Ac2BaMn2O7 (I4/mmm)
functional: r2SCAN+U
color coordinate L*: 37
a* value: 0.00
b* (CIELAB color): 2
CIELAB chroma: 2